DFT results

C₁₅H₁₁Cl₂N₃O₂S (space group No. 2) was studied in r2SCAN+rVV10 shifted to the HSE06 gap, where its onset of direct absorption at 1 per μm equals 3.74 eV, its calculated onset above band gap equals 0.06 eV, its onset of direct absorption at 10 per μm equals 3.74 eV, its direct absorption at 589 nm equals 0.00 per μm and its efficiency of an ideal solar cell 0.5 μm thick by direct absorption equals 0.4 %.

The 193Ir Mössbauer spectrum of Ir₂NbGa (space group No. 123) was studied in r2SCAN, where its isomer shift against Ir metal (Ir) equals 0.24 mm/s.

ScMgNiGa (space group F-43m) was studied in r2SCAN, where its wavelength (dip in reflectance) equals 460 nm and its reflectance (dip in reflectance) equals 36 %.

Within r2SCAN shifted to the HSE06 gap, GdMoO₄Br (space group No. 2) is found to have an onset of direct absorption at 1 per μm of 3.92 eV, a calculated onset above band gap of 1.03 eV, an onset of direct absorption at 10 per μm of 4.43 eV, a direct absorption at 589 nm of 0.00 per μm and an efficiency of an ideal solar cell 0.5 μm thick by direct absorption of 0.5 %.

SrCu₈P₄ (space group No. 87) was studied in r2SCAN, where its colour CIELAB (L*) equals 70, its colour CIELAB (a*) equals -3, its colour CIELAB (b*) equals -1 and its colour CIELAB (C*) equals 3.

Within r2SCAN, Fe₂Co₂Ni₃ (space group No. 12) is found to have a states at the Fermi level per eV per atom of its element (Fe 3d) of 0.54, a states at the Fermi level per eV per atom of its element (Co 3d) of 0.66 and a states at the Fermi level per eV per atom of its element (Ni 3d) of 1.00.

SrAg2O4 (space group I41/a) was studied in r2SCAN, where its electron density of states mass equals 4.3 m_e, its effective density of conduction states at 300 K equals 2.2e+20 per cm³, its distance to the next conduction band equals 0.57 eV, its hole mass equals 4.6 m_e, its hole density of states mass equals 15 m_e and its effective density of valence states at 300 K equals 1.5e+21 per cm³.

Within r2SCAN+rVV10, Rb2MnNp2S6 (space group C2/m) is found to have a field gradient Vzz (Rb) of -6.25 ×10²¹ V/m², a field gradient's asymmetry (Rb) of 0.07, a quadrupole coupling size (Rb) of 20.2 MHz, a highest NQR line (Rb) of 10.1 MHz, a field gradient Vzz (Mn) of -1.24 ×10²¹ V/m² and a field gradient's asymmetry (Mn) of 1.

Within r2SCAN, Sc₆AgZn₅ (space group No. 65) is found to have a shear modulus of 46.8 GPa, a Young's modulus of 118 GPa, a Poisson ratio of 0.26, a density of 5.20 g/cm³, a hydrostatic bulk modulus of 83.2 GPa and a universal anisotropy index of 1.2.

C₉H₉BrO₃ (space group No. 4) was studied in r2SCAN+rVV10 shifted to the HSE06 gap, where its refractive index at 589 nm (along b) equals 1.72, its refractive index at 589 nm (at 37° from c) equals 1.75 and its refractive index at 589 nm (at 48° from a) equals 1.81.

FeTiIrO₆ (space group No. 163) was studied in r2SCAN+U, where its mean Bader charge (Fe) equals 1.99 e, its mean Bader charge (Ti) equals 2.37 e, its mean Bader charge (Ir) equals 2.00 e and its mean Bader charge (O) equals -1.06 e.

MoTe₂ (space group No. 187) was studied in r2SCAN+rVV10, where its field gradient Vzz (Mo) equals -6.91 ×10²¹ V/m², its field gradient's asymmetry (Mo) equals 0.00, its quadrupole coupling size (Mo) equals 3.68 MHz, its highest NQR line (Mo) equals 1.10 MHz, its field gradient Vzz (Te) equals -20.6 ×10²¹ V/m² and its field gradient's asymmetry (Te) equals 0.00.

Within r2SCAN+U, Sr₂MnTiO₅ (space group No. 46) is found to have a log moment slope with log volume of 0.07 and a hydrostatic bulk modulus of 120 GPa.

SrLa₂Sn₂ (space group No. 127) was studied in r2SCAN, where its mean Bader basin volume (Sr) equals 22.5 Å³, its mean Bader basin volume (La) equals 30.6 Å³ and its mean Bader basin volume (Sn) equals 42.3 Å³.

C₁₆H₁₅N₃O₃S (space group No. 2) was studied in r2SCAN+rVV10, where its electrons per atom (filled shells, C 2p) equals 2.8, its band centre from the valence band top (filled shells, C 2p) equals -5.22 eV, its electrons per atom (filled shells, H 1s) equals 0.7, its band centre from the valence band top (filled shells, H 1s) equals -5.97 eV, its electrons per atom (filled shells, O 2p) equals 4.6 and its band centre from the valence band top (filled shells, O 2p) equals -4.14 eV.

Li₂AgNpCl₈ (space group No. 2) was studied in r2SCAN+U, where its nearest neighbours (Li–Cl) equals 2.36 Å, its nearest neighbours (Ag–Cl) equals 2.44 Å and its nearest neighbours (Np–Cl) equals 2.58 Å.